Computed values

AgZn2InSe4 (space group I-42m) (-4.5% (001) biaxial strain) was studied in AM05 (remark: without LO-TO splitting), where its highest-frequency Γ mode without LO–TO splitting equals 231 cm^-1.

Ti3TaNb2W3Al3 (space group Imm2) (-1% (001) biaxial strain) was studied in DFT-HSE06, where its volume per atom equals 16.2 Å³ per atom.